First-principles data

compound & space group & functional & remark & result \\
\hline
WCrP₂ & Pmc2₁ & r2SCAN & - & states at the Fermi level 0.49 per eV per atom \\
BaCu₂P₂Se₆ & P1̄ & r2SCAN+rVV10 & - & formation energy -0.55 eV per atom \\
PtCuZn₃ & C2/c & r2SCAN & - & elastic constant (C46) -21.1 GPa \\
NbCo₄Ru & F4̄3m & r2SCAN & - & interband ε2 (3 eV) 25; interband ε2 (5 eV) 8.2 \\
Na2CeTiCl8 & P2/m & r2SCAN+U+rVV10 & - & other spins edge below the valence band top 2.53 eV; other spins edge above the conduction band bottom 0.63 eV \\
fluorite-type NbH₂ & - & r2SCAN & - & reflectance (450 nm) 51 %; reflectance (550 nm) 44 %; reflectance (633 nm) 49 %; reflectance (650 nm) 50 % \\
Cu2PdSn & P4/mmm & r2SCAN & - & formation energy -0.15 eV per atom \\
Sc₂Zr₃Ni₂ & C2/m & r2SCAN & - & plasma frequency 2.63 eV; rms Fermi velocity 2.24 ×10⁵ m/s; resistivity times mean free path 17.7 ×10⁻¹⁶ Ω m²; lowest plasma frequency 2.09 eV; highest plasma frequency 2.91 eV; resistivity times mean free path along best axis 14.7 ×10⁻¹⁶ Ω m² \\
ScMn₅Al₇ & Imm2 & r2SCAN & - & mean Bader basin volume (Sc) 12.1 Å³; mean Bader basin volume (Mn) 17.5 Å³; mean Bader basin volume (Al) 13.9 Å³ \\
C10H22Cl2CuN2 & C2 & HSE06 & - & sizes of the largest moments within atomic spheres (Cu) 0.63 μB \\
PaHSBr & R3m & HSE06 & - & theoretical least direct gap 2.25 eV \\
Au₂ScO₄ & C2/c & r2SCAN & - & volume 11.9 Å³ per atom \\
La₂ScZrSb₄ & P2/m & r2SCAN+rVV10 & - & interband ε2 (3 eV) 12; interband ε2 (5 eV) 8.4 \\
Hf2ZrRh & P4/mmm & r2SCAN & - & reflectance (450 nm) 53 %; reflectance (550 nm) 60 %; reflectance (633 nm) 63 %; reflectance (650 nm) 63 % \\
Ba₂Ta₅O₉ & P4/mmm & r2SCAN & - & elastic constant (C11) 451 GPa; elastic constant (C12) 101 GPa; elastic constant (C13) 109 GPa; elastic constant (C33) 340 GPa; elastic constant (C44) 107 GPa; elastic constant (C66) 121 GPa \\
NaLiZnF₄ & Cmcm & r2SCAN & - & distance to the next valence band 0.00 eV \\
CaMg₃Sn₂ & C2/m & r2SCAN & - & mean Bader charge (Ca) 1.42 e; mean Bader charge (Mg) 1.29 e; mean Bader charge (Sn) -2.65 e \\
Fr₂LiRh₃F₁₂ & R3̄m & HSE06 & - & theoretical least direct gap 3.40 eV; theoretical band gap with spin-orbit coupling 3.26 eV; theoretical least direct gap with spin-orbit coupling 3.26 eV \\
Pd₅Bi₂Se₂ & C2/m & HSE06 & - & theoretical band gap with spin-orbit coupling 0.00 eV \\
DyNiAl₂ & Cmcm & r2SCAN & 4f levels left out & theoretical band gap 0.00 eV \\
CaZrTi2O7 & C2/c & r2SCAN & - & electron mass (along a) 2.8 m_e; electron mass (along b) 6.1 m_e; electron mass (normal to the ab plane) 44 m_e \\
C₃₆H₁₂F₄N₄ & P1̄ & r2SCAN+rVV10 shifted to the HSE06 gap & - & refractive index at 589 nm (at 19° from c) 0.02; refractive index at 589 nm (at 15° from a) 1.42; refractive index at 589 nm (at 19° from b) 2.58 \\
NaEu₂Se₃ & Immm & r2SCAN+rVV10 & - & magnetisation 0.94 T; spin polarisation at Fermi level 100 % \\
C₅H₁₁N₂O₅P & P1̄ & r2SCAN+rVV10 & - & electrons per atom (filled shells, O 2p) 5.0; band centre from the valence band top (filled shells, O 2p) -3.69 eV; electrons per atom (filled shells, N 2p) 3.9; band centre from the valence band top (filled shells, N 2p) -5.83 eV \\
VP & Pnma & r2SCAN & - & permittivity at 633 nm (ε1) 0.38; permittivity at 633 nm (ε2) 19 \\
PbZrO3 & Imma & r2SCAN & - & field gradient Vzz (Pb) -7.49 ×10²¹ V/m²; field gradient's asymmetry (Pb) 0.44; field gradient Vzz (Zr) -3.04 ×10²¹ V/m²; field gradient's asymmetry (Zr) 0.81; quadrupole coupling size (Zr) 12.9 MHz; highest NQR line (Zr) 3.53 MHz \\
TlTh₂(PO₄)₃ & C2/c & r2SCAN & - & energy above hull 0.0 meV/atom; cohesive energy 6.24 eV/atom; density 6.44 g/cm³; formation energy with spin-orbit coupling -2.997 eV/atom \\
Tl2Ga2Sb2O7 & P-3m1 & r2SCAN & - & nearest neighbours (Ga–O) 1.79 Å; nearest neighbours (Sb–O) 1.95 Å; nearest neighbours (Tl–O) 3.00 Å \\
KNaY₂F₈ & Pmmm & r2SCAN & - & electron mass (along b) 0.64 m_e; electron mass (along a) 0.75 m_e; electron mass (along c) 0.76 m_e \\
La3SnO & P-1 & r2SCAN+rVV10 & - & elastic constant (C45) 5.5 GPa; elastic constant (C46) 3.6 GPa; elastic constant (C56) -6.8 GPa \\
MnSn₃ & Cmce & r2SCAN & - & states at Fermi level with spin-orbit coupling 0.48 per eV per atom \\
La₆Bi₂ON & Fm3̄m & r2SCAN+rVV10 & metallic, and in good metals electrons carry most of the heat & bulk over shear modulus 2.01; longitudinal sound speed 3.96 km/s; transverse sound speed 2.17 km/s; mean sound speed 2.41 km/s; Debye temperature 243 K; minimum lattice thermal conductivity 0.53 W/(m K) \\